formula	case	functional	remark	result
N-vacancy–2F complex near the interface of a SiO2 overlayer on GaN(1-100)	0.5 Å into the GaN from interface 1	HSE	one site in one model; its depth differs with its charge; this method missed its lab check	transition level above valence band of GaN (+1/-1) 2.90 eV
gallium on the silicon site near the interface of Si3N4 on polar-face GaN	2.6 Å into the amorphous Si3N4 from interface 1, the Ga face, (0001), of GaN against Si3N4, at a site bonded to 4 N	r²SCAN	one site in one model; one charge is only metastable; the glass itself may hold the carrier; the defect moves or rebonds away from this site; the same calculation in HSE06 missed its lab check	transition level above valence band of GaN (0/-1) 0.35 eV
missing aluminum atom near the interface of Al0.5Ga0.5N coherently grown on GaN(0001)	1.0 Å into the Al0.5Ga0.5N from interface 2, the N face, (000-1), of GaN against Al0.5Ga0.5N, at a site bonded to 4 N	HSE	one site in one model; a metastable level; the defect moves or rebonds away from this site; not converged with the cell's size; this method missed its lab check	transition level above valence band of GaN (+3/+2) 0.98 eV; transition level below conduction band of GaN (+3/+2) 2.23 eV; transition level above valence band of Al0.5Ga0.5N (+3/+2) 1.35 eV; transition level below conduction band of Al0.5Ga0.5N (+3/+2) 2.80 eV